DFT results

When Al2AuZn3 (R-3m, no. 166) is calculated with MACE-MPA-0 (machine-learned potential) (remark: without LO-TO splitting), the highest zone-center phonon frequency is 293 cm⁻¹.

We ran PET-OMat-S (machine-learned potential) on C4PtSi4Sn (P3m1, no. 156) (+0.5% biaxial strain in the (11-20) plane) (remark: without LO-TO splitting) and found that its highest zone-center phonon frequency is 863 cm⁻¹.

When Hf2NZn (R-3m, no. 166) (+2.4% biaxial strain in the (0001) plane, other dimensions held) is calculated with DFT-PBEsol (remark: without LO-TO splitting), the highest zone-center phonon frequency is 511 cm⁻¹.

We ran DFT-r2SCAN on Cu2P2Zr (P-3m1, no. 164) (on the lattice of Cu2ZrAs2) (remark: without LO-TO splitting) and found that its highest zone-center phonon frequency is 298 cm⁻¹.

When CdMgSe3Zn (Imm2, no. 44) is calculated with PET-MAD-S 1.6 (machine-learned potential) (remark: without LO-TO splitting), the highest zone-center phonon frequency is 314 cm⁻¹.

When Nb2Ru (P-3m1, no. 164) (at 6 GPa) is calculated with DFT-HSE06 (remark: without LO-TO splitting), the highest zone-center phonon frequency is 266 cm⁻¹.

We ran MACE-MPA-0 (machine-learned potential) on GeMg2P4Si (I-4, no. 82) (on the lattice of Mg2SnSiP4) (remark: without LO-TO splitting) and found that its highest zone-center phonon frequency is 349 cm⁻¹.

When PdPt6Ti (P4/mmm, no. 123) (at 15 GPa) is calculated with DFT-r2SCAN (remark: without LO-TO splitting), the highest zone-center phonon frequency is 225 cm⁻¹.

When LiMgRbS2 (I-4m2, no. 119) is calculated with MACE-MPA-0+D3(BJ) (machine-learned potential) (remark: without LO-TO splitting), the highest zone-center phonon frequency is 390 cm⁻¹.

We ran DFT-PBEsol on B2GaInN4 (Amm2, no. 38) (+1.2% uniaxial strain along [010]) (remark: without LO-TO splitting) and found that its highest zone-center phonon frequency is 921 cm⁻¹.

When O8Se3Te (Ama2, no. 40) (-3% uniaxial strain along [010], other dimensions held) is calculated with r2SCAN+D3(BJ) (remark: without LO-TO splitting), the highest zone-center phonon frequency is 910 cm⁻¹.

We ran DFT-PBEsol on CuMnN (P4/nmm, no. 129) (at 12 GPa) (remark: without LO-TO splitting) and found that its highest zone-center phonon frequency is 554 cm⁻¹.

We ran PET-MAD-S 1.6 (machine-learned potential) on As2Ga4NP (P3m1, no. 156) (remark: without LO-TO splitting) and found that its highest zone-center phonon frequency is 597 cm⁻¹.

When GeO2 (P21/c) (on the lattice of TiO2) is calculated with DFT-r2SCAN (remark: without LO-TO splitting), the highest zone-center phonon frequency is 849 cm⁻¹. As measured, unstrained GeO2 (rutile, P42/mnm) has a highest zone-centre phonon of 870 cm⁻¹ (B2g Raman).

When TaNiGa (F-43m) (-1% biaxial strain in the (001) plane) is calculated with DFT-PBEsol (remark: without LO-TO splitting), the highest zone-center phonon frequency is 282 cm⁻¹.

We ran DFT-r2SCAN on AgBeCuGeSe4 (I-4, no. 82) (remark: without LO-TO splitting) and found that its highest zone-center phonon frequency is 476 cm⁻¹.

When CdAs2 (I4122) (-4.5% biaxial strain in the (110) plane) is calculated with DFT-r2SCAN (remark: without LO-TO splitting), the highest zone-center phonon frequency is 268 cm⁻¹.

We ran PET-OMat-S (machine-learned potential) on GeMoPt (P21/m, no. 11) (remark: without LO-TO splitting) and found that its highest zone-center phonon frequency is 249 cm⁻¹.

When Sn3Pb3S2Se4 (C2) (-1% biaxial strain in the (010) plane) is calculated with PET-OMat-S (machine-learned potential) (remark: without LO-TO splitting), the highest zone-center phonon frequency is 195 cm⁻¹.

When ZrHfSe2Te2 (P2/m) is calculated with r2SCAN+D3(BJ) (remark: without LO-TO splitting), the highest zone-center phonon frequency is 230 cm⁻¹.

We ran HISS on φ-AgIn2 (I4/mcm) (-1.5% biaxial strain in the (110) plane) (remark: without LO-TO splitting) and found that its highest zone-center phonon frequency is 195 cm⁻¹.

When In3Al2P3As2 (R3m) (at 3 GPa) is calculated with DFT-PBEsol (remark: without LO-TO splitting), the highest zone-center phonon frequency is 450 cm⁻¹.

We ran DFT-HSE06 on Cr4Ru (I4/m) (+2% biaxial strain in the (001) plane) (remark: without LO-TO splitting) and found that its highest zone-center phonon frequency is 322 cm⁻¹.

We ran N12 on Fe2MnNZn (P4/mmm, no. 123) (remark: without LO-TO splitting) and found that its highest zone-center phonon frequency is 594 cm⁻¹.

When K2NiF4-type Ca2O4Si (+2.4% uniaxial strain along [110], other dimensions held) is calculated with DFT-r2SCAN (remark: without LO-TO splitting), the highest zone-center phonon frequency is 712 cm⁻¹.

We ran DFT-PBEsol on GeO14Si3Y4 (Pm, no. 6) (remark: without LO-TO splitting) and found that its highest zone-center phonon frequency is 1004 cm⁻¹.

We ran DFT-PBEsol on CsRbK2Au2Sb2 (Pm) (-0.5% biaxial strain in the (001) plane) (remark: without LO-TO splitting) and found that its highest zone-center phonon frequency is 180 cm⁻¹.

When Al2Ba3MoO9 (P-3m1, no. 164) is calculated with DFT-HSE06 (remark: without LO-TO splitting), the highest zone-center phonon frequency is 766 cm⁻¹.

When CdPb2Se4Sn (P2/m, no. 10) is calculated with DFT-PBEsol (remark: without LO-TO splitting), the highest zone-center phonon frequency is 148 cm⁻¹.

When B1 MgTe (at 0.5 GPa) is calculated with DFT-PBEsol (remark: without LO-TO splitting), the highest zone-center phonon frequency is 161 cm⁻¹. As measured, MgTe (phase not stated) at ambient pressure has a zone-centre TO phonon of 235 cm⁻¹ (300 K, Raman spectroscopy).

We ran rVV10 on Se3TeTiW (P3m1, no. 156) (-4.5% biaxial strain in the (0001) plane, other dimensions held) (remark: without LO-TO splitting) and found that its highest zone-center phonon frequency is 335 cm⁻¹.

We ran HISS on L10 AlMn (+1% uniaxial strain along [100], other dimensions held) (remark: doubtful; without LO-TO splitting) and found that its highest zone-center phonon frequency is 266 cm⁻¹.